{"formula": "GaIrLi₂", "sg": "F4̄3m, No. 216", "case": "CB electrons", "xc": "HSE06 + SOC", "S (600 K, doping 1e+18 cm⁻³) [μV K⁻¹]": -7, "S (600 K, doping 1e+19 cm⁻³) [μV K⁻¹]": -7, "S (600 K, doping 1e+20 cm⁻³) [μV K⁻¹]": -7, "S (600 K, doping 1e+21 cm⁻³) [μV K⁻¹]": -6}